{"formula": "NbWSSe₃", "sg": "No. 156", "xc": "PBE+D3(BJ)", "modulus of rigidity (Hill average) [GPa]": 35.37, "Young's modulus E in the Hill approximation [GPa]": 87.64, "elastic tensor component C11 [GPa]": 182.1, "elastic tensor component C12 [GPa]": 44.94, "elastic tensor component C13 [GPa]": 11.76, "elastic tensor component C33 [GPa]": 69.25}